Simulation summary

[r2SCAN with the RPA's correction] half-Heusler NiTbSb (space group F-43m), neutral Ni vacancy: V_Ni formation energy (RPA-corrected) = 0.52 eV
[r2SCAN with the RPA's correction] L11 CuNi, neutral Ni vacancy: V_Ni formation energy (RPA-corrected) = 1.44 eV